substitutional Zn on an Hf site near the amorphous HfO2/amorphous InGaZnO4 interface, interface 2, depth 2.6 Å into a-HfO2, 6 oxygen neighbors / DFT-HSE06 (remark: one site in one model; a metastable level; includes a wider rearrangement of the stack; involves a charge at which the stack's own anions bond to each other; not converged with the cell's size; this method missed its lab check) / (+1/0) charge transition level above the VBM of amorphous InGaZnO4 1.81 eV / separation between the amorphous InGaZnO4 conduction-band edge and the +1/0 trap level, E_C − E_t 0.81 eV / (+1/0) charge transition level above the VBM of amorphous HfO2 1.35 eV / separation between the amorphous HfO2 conduction-band edge and the +1/0 trap level, E_C − E_t 4.20 eV
amorphous In-Ga oxide (In:Ga = 1:2), Ga atom (bonded to 4 O; 2.76 Å from the defect) at interstitial H (charge -1; as a hydroxyl; nearest metals Ga at 2.4 Å, Ga at 2.5 Å, Ga at 2.8 Å, In at 2.9 Å and In at 3.2 Å) / LAK on r2SCAN geometries (remark: such values missed their lab check; a learned potential made the glass; metals trap two of the electrons, and in HSE06 such forms are almost never as stable as charge +1; includes a lasting rearrangement of the glass) / ⁷¹Ga quadrupole coupling C_Q (eQV_zz/h) 19.5 MHz
Co(tmeda)Cl2 adsorbed on Si-terminated CoSi2(111), tmeda: tetramethylethylenediamine / detailed balance with unit sticking on r2SCAN+rVV10//rev-vdW-DF2 (remark: the same calculation in rev-vdW-DF2 missed its lab check on binding energies; some starts fell apart, so it may be short-lived) / log10 k_des (s⁻¹) at 200 °C -4.4 / log10 k_des (s⁻¹) at 300 °C -0.3 / log10 k_des (s⁻¹) at 400 °C 2.5
MoI4* + SiI3* → MoI3* + SiI4* over the Si-terminated (10-11) surface of the hexagonal polymorph of MoSi2 / rev-vdW-DF2 (remark: the surface itself rearranges) / length of the breaking Mo-I bond in the transition state 3.42 Å / I-Si bond length in the transition state (forming bond) 2.81 Å / rigid-slab imaginary frequency at the first-order saddle point, given as a positive number 51 cm-1 / net QTAIM charge on the adsorbate in the transition state -0.79 e / ZPE correction to the forward barrier -0.01 eV
amorphous InGa3Zn2O8 capped with amorphous Al2O3, In atom (bonded to 6 O at 2.06 to 2.41 Å; 2.3 Å from the defect's centre; 5.4 Å into the amorphous InGa3Zn2O8 from the other interface) at an O vacancy (charge 0; 6.5 Å into the amorphous InGa3Zn2O8 from the interface) in a stack / PBEsol ΔSCF on HSE06 geometries (remark: atoms' shifts narrowly missed their lab check; one small model of the interface) / In 3d binding energy shift with respect to the same atom without the defect 0.07 eV / In 3d initial-state shift referenced to the same atom without the defect 0.29 eV / core-hole screening contribution to the In 3d shift with respect to the same atom in the absence of the defect -0.22 eV
aluminium nitride, arsenic interstitial (As(i)), 1 × 10²⁰ cm⁻³ neutral defects, each with 1 unpaired spin / HSE06 (partly with r2SCAN force constants) + T-matrix and Boltzmann transport (remark: the same calculation in r2SCAN missed its lab check; leaves out scattering by the defect's spin or reorientation) / average phonon-defect scattering rate at 2 THz due to force-constant changes only 1.1 ns⁻¹ / average phonon-defect scattering rate at 3 THz due to force-constant changes only 7.1 ns⁻¹ / average phonon-defect scattering rate at 4 THz due to force-constant changes only 39 ns⁻¹ / average phonon-defect scattering rate at 6 THz due to force-constant changes only 200 ns⁻¹ / average phonon-defect scattering rate at 8 THz due to force-constant changes only 180 ns⁻¹ / average phonon-defect scattering rate at 12 THz due to force-constant changes only 180 ns⁻¹
dinickel silicide (Pnma), In impurity, chemical potentials bounded by the elemental phases or spontaneous vacancy formation, competing compounds not considered / optB86b-vdW on r2SCAN geometries (remark: not checked against measurements) / equilibrium interstitial diffusion activation energy Q in the Ni-rich limit, measured from its lowest-energy site 6.35 eV / equilibrium interstitial diffusion activation energy Q in the Si-rich limit, measured from its lowest-energy site 4.74 eV
bare zinc-blende ZnS(110), Hf atom (bonded to 4 Cl, and to 2 S and Zn of the surface) of intact adsorbed HfCl4, coverage 0.82 per nm² / r2SCAN on r2SCAN+rVV10 geometries / ground-state QTAIM charge of Hf 2.35 e
the third transition state in the aqueous cleavage of the Ge-O bond of Ge(OH)3-OSiH3 (a cluster model of SiGe's oxide) by water, 6 further explicit waters, in pure water, associative path; at this point: H transfer / B3LYP-D4/C-PCM / d(Ge–O) for the bond to the leaving group 1.991 Å / imaginary frequency magnitude 536 cm-1
reaction Ru(hfac)2(CO)2(g) + 5/3 O3(g) → Ru(s) + 2 CF3CHO(g) + 3 CF2O(g) + CO2(g) + 4 CO(g), hfac: hexafluoroacetylacetonate / rev-vdW-DF2 (remark: this method missed its lab check, putting depositions too far uphill) / ZPE-uncorrected reaction energy (electronic energies only) -6.53 eV / reaction Gibbs energy at 200 °C with all gaseous species at partial pressures of 1 bar -13.02 eV / reaction Gibbs energy at 300 °C with all gaseous species at partial pressures of 1 bar -14.27 eV / reaction Gibbs energy at 400 °C with all gaseous species at partial pressures of 1 bar -15.50 eV
InAl3As4 (indium aluminum arsenide) (P-43m), titanium interstitial (Ti(i)), chemically ordered alloy / G₀W₀@r2SCAN + r2SCAN relaxation energies (remark: a lower state may be missing; less sure for a partly filled d or f shell; a charge may not be stable; an unsure finite-size correction; not converged with the cell's size; not checked against measurements) / E(3+/4+) - E_VBM 0.19 eV
magnesium monoxide, nickel incorporated on the magnesium sublattice (NiMg), charge +1, spin 1/2, about D4h symmetry, nucleus: O with 5 Mg at 2.09 to 2.11 Å and 1 Ni at 2.13 Å, 2.13 Å from the atom with the most spin, mean of 2 alike / DD-PBE0 on HSE06 geometries / isotropic hyperfine interaction with the oxygen-17 nucleus -47.7 MHz / ¹⁷O dipolar hyperfine coupling T (A∥ = a_iso + 2T) -14.4 MHz / ¹⁷O quadrupolar coupling constant C_Q -1.93 MHz / integrated spin magnetization in the atom's Voronoi volume 0.077 electrons
H/Ge(111) at a coverage of one H on every top-layer Ge atom, etch step (*Ge)2GeF2 + HF(g) + H2O(g) → (*Ge)GeF3 + *GeH + H2O(g) (HF breaking the Ge-Ge back bond, with H2O as the proton's relay; once the site has reacted with 1 HF), 1.25 nm² slab model / RPBE//r2SCAN+rVV10 (remark: r2SCAN+rVV10 missed its lab check on barriers; a lower path may exist) / barrier height ΔE‡ above the adsorbed pre-reaction complex 2.22 eV / ΔE_TS vs. isolated reactants 1.78 eV / energy barrier for the back reaction from the adsorbed product complex 1.42 eV
one S atom on free-standing graphene with a single C vacancy / r2SCAN+rVV10 (remark: r2SCAN+rVV10 missed the one such barrier measured) / transmission transition-state energy referenced to the adsorbed atom on the undefected layer -4.18 eV
amorphous SiO2 capped with amorphous Al2O3, O atom (bonded to 1 H at 0.96 Å, 1 Si at 1.71 Å and 1 Al at 1.83 Å; bonded to the added H; 0.4 Å into the amorphous Al2O3 from the interface) at an O vacancy with added 2 H (charge +2; 0.4 Å into the amorphous Al2O3 from the interface) in a stack / PBEsol ΔSCF on HSE06 geometries (remark: atoms' shifts narrowly missed their lab check; one small model of the interface; includes a wider rearrangement of the stack) / O 1s core-level shift with respect to the mean binding energy in the interior of a-Al2O3 without the defect 3.12 eV / oxygen 1s chemical shift excluding final-state screening, referred to the average photoemission line inside the amorphous Al2O3 film without the defect 2.48 eV / final-state contribution to the O 1s core-level shift relative to the mean line inside defect-free amorphous Al2O3 0.64 eV
zinc-blende GaAs (F-43m), Be on Ga's site, in its lowest form at each charge / DFT-HSE06 / trace of the relaxation volume tensor for q = -1, E_F at the VBM -13.3 Å³ / relaxation volume of the defect with charge -1, electron chemical potential at the CBM -32.1 Å³ / formation energy shift per percent of tensile biaxial (001) strain, q = -1, at E_F = E_V 69 meV/% / strain derivative of the defect formation energy under uniaxial tension along [110], charge state -1, Fermi level at the VBM 34 meV/%
RuSi (Pm-3m), Al migration by the vacancy mechanism, on Ru's site, paired with a vacancy of Ru / DFT-r2SCAN (remark: not checked against measurements; may not be converged with the cell's size) / solute–vacancy binding energy (positive = attractive) 0.25 eV
amorphous In-Ga-Zn oxide (In:Ga:Zn = 1:2:1), O atom (bonded to 3 Ga; 2.97 Å from the defect) at interstitial H (charge +1; as a hydroxyl; nearest metals Zn at 2.2 Å, Zn at 2.6 Å, Ga at 2.7 Å, Ga at 2.8 Å and In at 2.9 Å) / DFT-r2SCAN (remark: such values missed their lab check; a learned potential made the glass; the sign means little, as η is near 1) / nuclear quadrupole coupling constant C_Q of ¹⁷O 5.50 MHz / electric-field-gradient (EFG) asymmetry η 0.93
single Co atom adsorbed at a close-packed step of Pd(100) / DFT-PBEsol (remark: the same calculation in r2SCAN+rVV10 missed its lab check on metal adatoms) / step-foot adsorption energy, E_ads = E(slab+atom) − E(slab) − E(atom) -5.116 eV
CuAu-I ordered As2GaIn (P-4m2), vacancy–hydrogen defect pair (V(In)–H(i)), In and Ga in alternate (001) planes (the real alloy is mostly random), charge -2, Cs symmetry, local vibrational mode: the 2nd highest of 3, a bend or wag of H across its bond to As / PBEsol at r2SCAN's lattice / ω_harm (64-site cell, 1 k-point) 565 cm-1
substrate-free HfO2 film 6 cation layers thick, cut parallel to the (-111) plane of the monoclinic P21/c crystal, both faces carrying 2 H2O each, Y-doped (2 Y for Hf, 1 V_O) per 44 Å² cell, dopants in the outermost cation plane / one-shot HSE06 on r2SCAN+rVV10 orbitals and geometries (remark: not checked against measurements; includes a lasting rearrangement of the host; sensitive to the arrangement of H; the k-mesh can miss a band edge) / depth of the valence band maximum below the vacuum level of the face near the dopants 6.85 eV / ionization energy at the surface far from the dopants 7.27 eV / electron affinity (E_vac − E_C), near-dopant face 1.18 eV / electron affinity E_ea of the film face away from the dopants 1.60 eV / computed band-gap energy (counting any surface states) 5.7 eV
polar orthorhombic (Pca21) HfO2 with Y on 6.25% of the cation sites and Nb on 6.25% of the cation sites, uniform cation-plane-crossing switching path through Pbcm (oxygen crosses), (001) film, ε_biax = 0%, one quasirandom Hf28Y2Nb2O64 cell / HSE06 on r2SCAN+rVV10 geometries / computed band-gap energy (at the transition state) 4.7 eV
CHCHCHC adsorbed on Ir(111) with an O precoverage of 5.8 nm⁻², lateral cell area: 1.03 nm² / RPBE//rev-vdW-DF2 (remark: the same calculation in rev-vdW-DF2 missed its lab check on clean surfaces) / ΔE_form (ref. CH4(g) and H2(g)) 5.68 eV / weakening of adsorption relative to the clean surface (positive if weaker) 0.64 eV
2D NbOF2 (monolayer, NbOI2 prototype), in a form with the cell's two metals shifted opposite ways, on its own relaxed lattice / DFT-r2SCAN (remark: not checked against measurements) / E_tot − E_tot(polar) -20.09 meV per 8-atom cell